DFT results

According to TM, tetragonal cesium sodium tantalum telluride Cs2NaTaTe4 (I-42m) has a CBM effective mass of 0.67 m₀.
According to PBEsol, CaPbS2 (C2/m) (remark: doubtful) has a CBM effective mass of 0.53 m₀.
At the LDA level, ZrSn3S7Se (P3m1) shows a CBM effective mass of 0.52 m₀.
At the mBEEF level, rhombohedral ordered InTe0.5Se0.5 (R3m) shows a CBM effective mass of 0.11 m₀.
According to mBEEF, triclinic AlPOTe3 (P1) has a CBM effective mass of 0.75 m₀.
At the PBEsol level, trigonal AlGeP (P3m1) shows a CBM effective mass of 0.34 m₀.
At the r²SCAN+rVV10 level, orthorhombic SbAsS2F2 (Pmn21) shows a CBM effective mass of 0.47 m₀.
At the PBEsol level, CdLaLuSiO6 (R3) shows a CBM effective mass of 0.44 m₀.
According to TASK, rhombohedral magnesium cadmium oxide Mg6CdO7 (R-3m) has a CBM effective mass of 0.83 m₀.
According to r²SCAN+D3(BJ), MgZnI3Br (P1) has a CBM effective mass of 0.39 m₀.
According to HLE17, ScGe2SbTe5 (Cm) has a CBM effective mass of 0.20 m₀.
According to HSE06+D3(BJ), InAlS3 (Cmc21) has a CBM effective mass of 0.34 m₀.
At the r2SCAN level, orthorhombic Zn2Cd2SSeTe2 (Fmm2) shows a CBM effective mass of 0.12 m₀.
According to PBEsol, Cs2Sn2Br2Cl3I (Amm2) has a CBM effective mass of 0.14 m₀.
According to r2SCAN, Ba3Sc2O6 (I4/mmm) has a CBM effective mass of 1.09 m₀.
According to HSE06+D3(BJ), rhombohedral ZnSb2Se (R3m) has a CBM effective mass of 0.21 m₀.
According to r2SCAN, orthorhombic K2OsO2Br3Cl (Fmm2) (remark: doubtful) has a CBM effective mass of 0.90 m₀.
According to r2SCAN, monoclinic barium lead titanium oxide BaPbTi3O8 (Cm) has a CBM effective mass of 2.22 m₀.
At the PBEsol level, tetragonal AgGaGeO4 (I-4) shows a CBM effective mass of 0.30 m₀.
According to HSE06, monoclinic Al3GaN3P (Cm) has a CBM effective mass of 0.28 m₀.
According to mBJ, monoclinic strontium lead oxide SrPb3O4 (Pm) has a CBM effective mass of 0.41 m₀.
According to rev-vdW-DF2, LiGaS2 (I-42d) has a CBM effective mass of 0.33 m₀.
At the SOGGA11 level, trigonal magnesium gallium tin oxide MgGa2SnO6 (P-3m1) shows a CBM effective mass of 0.38 m₀.
At the r2SCAN level, trigonal calcium beryllium zinc sulfide CaBeZn2S4 (P3m1) shows a CBM effective mass of 0.31 m₀.